Calculated properties

| compound | symmetry | case | theory | result |
|---|---|---|---|---|
| Ti2InO | C2/m | spin-paired calculation | r2SCAN | ρ 6.43 g cm⁻³; crystal binding energy relative to isolated atoms 5.05 eV per atom; density of states at the Fermi level 0.686 per eV per atom |
| CaY3CuAu3Si4 | P-6m2 | (30-31) slab | r2SCAN | surface formation energy 1.25 J m⁻² |
| K2TiO2(O2) | C2/c | - | HSE06 | calculated min. direct gap 5.00 eV; ρ 3.01 g cm⁻³; energy above the convex hull of competing phases 29 meV atom⁻¹ |
| TaMoC | P-3m1 | - | r2SCAN | ρ 12.19 g cm⁻³; energy above the convex hull of competing phases 63 meV atom⁻¹; crystal binding energy relative to isolated atoms 7.47 eV per atom; density of states at the Fermi level 0.37 per eV per atom |
| Ca3Fe2Hf2SiO12 | I41/acd | - | r²SCAN+U | maximum atomic magnetic moment μ_max 3.78 μB; saturation magnetic polarisation Js 0.00 T; energy of the lowest non-ferromagnetic order relative to the ferromagnetic state -14 meV per magnetic atom |
| Mg3HfBe2B26 | P-1 | (100) slab | band alignment in G0W0 (on r²SCAN's bands) | G₀W₀ ionization energy (IE) of the lowest-energy facet 5.09 eV; electron affinity χ at the G_0W_0 level 4.00 eV |
| YBi14MoAs8S12 | Cm | - | r²SCAN+rVV10 | volume 26.0 Å³ per atom |
| ZnRe2N4 | Pnnm | - | r2SCAN | incompressibility 175 GPa |
| PbGe51 | R3 | - | r²SCANh | calculated E_gap 0.74 eV |
| Sn(SO4)2 | P21/c | - | HSE06 | calculated min. direct gap 4.42 eV; ρ 3.51 g cm⁻³; energy above the convex hull of competing phases -77 meV atom⁻¹ |
| LaAlN2 | Pnma | - | r2SCAN | ΔEf -1.47 eV per atom |
| Ba4CaGe2Bi | I4/mcm | - | r2SCAN | ρ 5.10 g cm⁻³; energy above the convex hull of competing phases 55 meV atom⁻¹; crystal binding energy relative to isolated atoms 3.34 eV per atom; density of states at the Fermi level 0.21 per eV per atom |